Calculated properties

1. monoclinic zirconium(IV) oxide, Os-on-Zr substitution (Os_{Zr}), charge +2, spin 1, about C1 symmetry, nucleus: O with 1 Os at 1.98 Å and 2 Zr at 2.13 Å, 1.98 Å from the atom with the most spin: r2SCAN on HSE06 geometries (remark: in a test radical the isotropic part was over 25% off the all-electron value) isotropic ¹⁷O hyperfine coupling a -6.24 MHz, axial ¹⁷O hyperfine coupling b (A∥ = a + 2b) -3.58 MHz
2. zircon (ZrSiO4), pair made of a H interstitial defect and a vacancy on the O sublattice (H_{i}–V_{O}), charge 0, spin 1/2, about Cs symmetry, nucleus: O with 1 Si at 1.62 Å and 2 Zr at 2.12 to 2.25 Å, 4.42 Å from the atom with the most spin, mean of 2 alike: PBEsol on HSE06 geometries (remark: this charge is never the stable one) isotropic ¹⁷O hyperfine coupling a -18.3 MHz, axial ¹⁷O hyperfine coupling b (A∥ = a + 2b) -1.72 MHz, net spin on the atom (in its Voronoi cell) 0.013 electrons
3. baddeleyite-type hafnium(IV) oxide, pair made of an O self-interstitial and a Zr-on-Hf substitution (O_{i}–Zr_{Hf}), charge +1, spin 1/2, about C1 symmetry, nucleus: O with 1 O at 1.37 Å, 1 Zr at 2.18 Å and 2 Hf at 2.58 to 2.78 Å, part of the defect and with the most spin: r2SCAN on HSE06 geometries (remark: this charge is never the stable one; in a test radical the isotropic part was over 25% off the all-electron value) isotropic ¹⁷O hyperfine coupling a -66.7 MHz, axial ¹⁷O hyperfine coupling b (A∥ = a + 2b) -93.4 MHz
4. β-gallium sesquioxide in C2/m, Mn-on-Ga substitution (Mn_{Ga}), charge -1, spin 5/2, on the Ga site with 6 O at a mean 2.00 Å, about Cs symmetry, nucleus: O with 2 Ga at 1.80 to 1.89 Å and 1 Mn at 2.09 Å, 2.09 Å from the atom with the most spin, mean of 2 alike: HSE isotropic ¹⁷O hyperfine coupling a -8.44 MHz, axial ¹⁷O hyperfine coupling b (A∥ = a + 2b) -1.10 MHz, quadrupole coupling eQVzz/h of ¹⁷O -4.81 MHz, field-gradient asymmetry η 0.63, net spin on the atom (in its Voronoi cell) 0.060 electrons, net s spin on the atom (in its PAW sphere) 0.004 electrons
5. low quartz (silicon(IV) oxide), pair made of a S-on-O substitution and a N-on-O substitution (S_{O}–N_{O}), charge 0, spin 1/2, about C1 symmetry, nucleus: O with 2 Si at 1.61 to 1.62 Å, 3.12 Å from the atom with the most spin: DD-PBE0 on HSE06 geometries isotropic ¹⁷O hyperfine coupling a -3.13 MHz, axial ¹⁷O hyperfine coupling b (A∥ = a + 2b) -1.12 MHz, quadrupole coupling eQVzz/h of ¹⁷O -5.56 MHz, net spin on the atom (in its Voronoi cell) 0.007 electrons
6. α-aluminum(III) oxide, pair made of a Cl-on-O substitution and a Ca-on-Al substitution (Cl_{O}–Ca_{Al}), charge +2, spin 1, about C1 symmetry, nucleus: O with 3 Al at 1.88 to 1.95 Å, 1 O at 2.13 Å and 1 Ca at 2.18 Å, 5.85 Å from the atom with the most spin: HSE isotropic ¹⁷O hyperfine coupling a -33.5 MHz, axial ¹⁷O hyperfine coupling b (A∥ = a + 2b) -37.1 MHz, quadrupole coupling eQVzz/h of ¹⁷O -7.16 MHz, field-gradient asymmetry η 0.32, net spin on the atom (in its Voronoi cell) 0.446 electrons, net s spin on the atom (in its PAW sphere) 0.011 electrons
7. cubic Y2O3 in Ia-3, Al on Y's site next to Si on Y's site, charge 0, spin 1/2, on the Y site with 6 O at a mean 2.28 Å and the Y site with 6 O at a mean 2.28 Å, about C1 symmetry, nucleus: O with 4 Y at 2.23 to 2.29 Å, 4.26 Å from the atom with the most spin: PBEsol on HSE06 geometries (remark: this charge is never the stable one) isotropic ¹⁷O hyperfine coupling a -15.5 MHz, axial ¹⁷O hyperfine coupling b (A∥ = a + 2b) -2.73 MHz, quadrupole coupling eQVzz/h of ¹⁷O -0.99 MHz, net spin on the atom (in its Voronoi cell) 0.058 electrons
8. anatase TiO2 in I41/amd, N on O's site next to N on O's site, charge +1, spin 1/2, about Cs symmetry, nucleus: O with 3 Ti at 1.93 to 1.95 Å, 3.08 Å from the atom with the most spin, mean of 2 alike: r2SCAN on HSE06 geometries (remark: this charge is never the stable one; in a test radical the isotropic part was over 25% off the all-electron value) isotropic ¹⁷O hyperfine coupling a -1.97 MHz, axial ¹⁷O hyperfine coupling b (A∥ = a + 2b) -0.98 MHz
9. ordered Hf0.5Zr0.5O2 in Pc, pair made of a Sc-on-Hf substitution and an Al-on-Zr substitution (Sc_{Hf}–Al_{Zr}), polar orthorhombic phase, Hf and Zr in alternate (001) planes, charge -1, spin 1/2, about C1 symmetry, nucleus: O with 1 Al at 1.94 Å, 1 Sc at 2.41 Å and 1 Zr at 2.41 Å, with the most spin: HSE (remark: this charge is never the stable one) isotropic ¹⁷O hyperfine coupling a -50.9 MHz, axial ¹⁷O hyperfine coupling b (A∥ = a + 2b) -128 MHz, quadrupole coupling eQVzz/h of ¹⁷O -14.1 MHz, field-gradient asymmetry η 0.29, net spin on the atom (in its Voronoi cell) 0.858 electrons, net s spin on the atom (in its PAW sphere) 0.013 electrons